formula  symmetry  system  functional  computed band gap [eV]  measured
Co3Zn2Ge2  -  (0001) film, about 13 Å thick (on the ordered crystal's own axes), with Cd for the outermost Zn  hybrid DFT (HSE06)  0.00  -
Ta2Mo  I4/mmm  (110) surface, 6.8 Å film  DFT-PBEsol  0.00  -
Sc4Pd2CuIn  R-3m  (10-10) surface, 4.1 Å film  hybrid DFT (HSE06)  0.00  -
KMoPO5Cl  P4/nmm  (100) surface, 9.7 Å film  DFT (r2SCAN)  1.26  -
trigonal VCrCsCl6  P312  -  BEEF-vdW  0.47  -
tetragonal Ru5Ti4Ge  P4/mmm  -  HISS  0.00  -
orthorhombic NbTe5  Cmcm  -  HSE06+D3(BJ)  0.00  -
tetragonal CuAg4La5  P4/mmm  -  hybrid DFT (HSE06)  0.00  -
rhombohedral Bi6AuPd  R-3  (11-20) facet, 3.5 Å slab  hybrid DFT (HSE06)  0.00  -
hexagonal Pb2Pd6Sc  P-62m  -  DFT (r2SCAN)  0.00  -
tetragonal AgCeAs2  P4/nmm  -  DFT (r2SCAN)  0.00  -
orthorhombic SnHfO4  Pnc2  -  hybrid DFT (HSE06)  4.88  -
monoclinic Sc2Te3  C2/m  (010) facet, 18.2 Å slab  HSEsol  0.89  -
tetragonal CuPdHf  P4/mmm  (110) facet, 9.5 Å slab  DFT (LDA)  0.00  -
MgLa2RhO6  P21/c  (010) surface, 8.4 Å film  PBEsol+DMFT  0.00  -
NbRhO4  -  (001)-cut slab, thickness: approx. 13 Å, indexing: ordered cell, substitution: Se for outermost O  HISS+SOC  1.21  -
rhombohedral AlZn4  R-3m  (10-11) facet, 9.6 Å slab  hybrid DFT (HSE06)  0.00  -
ZnAgPdBa  -  (11-20)-cut slab, ~9 Å thick, outermost Ag replaced by Cu  hybrid DFT (HSE06)  0.00  -
orthorhombic ZnPtHf  Cmcm  (100) facet, 8.6 Å slab  SG4  0.00  -
Au3Sb2  -  (0001) film, about 8 Å thick, with Cu for the outermost Au  HISS  0.00  -
monoclinic ScNaP2O7  C2  -  r2SCANh  6.51  -
triclinic Al8C2S3O5  P1  -  r2SCAN0  4.61  -
tetragonal Mn3Si4  I4/mmm  -  r2SCAN+rVV10  0.00  -
orthorhombic MgBaSi  Pnma  -  hybrid DFT (HSE06)  0.41  -
alpha-cristobalite GeO2  -  -  HISS  6.63  GeO2 (rutile, P42/mnm): band gap = 4.6 eV
monoclinic ScSbSeTe2  C2/m  free-standing 2D crystal, layer count 2  HISS+SOC  1.63  -
NaLi2Rh3S6  R-3  -  r2SCAN+rVV10  1.20  -
LiAuP2  C2/m  -  hybrid DFT (HSE06)  0.78  -
orthorhombic SnCaBa  Pnma  (001) facet, 9.6 Å slab  HSE03  0.51  -
trigonal Zr3SSe5  P31m  free-standing 2D crystal, 1L  DFT (LDA)  0.58  -
hexagonal GaSc4GeC2  P-6m2  (11-20) facet, 4.9 Å slab  DFT (r2SCAN)  0.00  -
monoclinic ordered In0.5Al0.5Se  C2/m  -  DFT (LDA)  0.00  -